Computed values

- tetragonal NbPt₃Zn₂ (P4/mmm, no. 123): r²SCAN absorption cross section per unit volume of a small sphere in water from 400 to 700 nm 16 μm²/μm³, absorption cross section per unit volume of a small sphere in water from 700 to 1350 nm 4.3 μm²/μm³
- monoclinic Y₃Mg₂In₄ (C2/m, no. 12): r²SCAN absorption cross section per unit volume of a small sphere in water from 400 to 700 nm 14 μm²/μm³, absorption cross section per unit volume of a small sphere in water from 700 to 1350 nm 6.2 μm²/μm³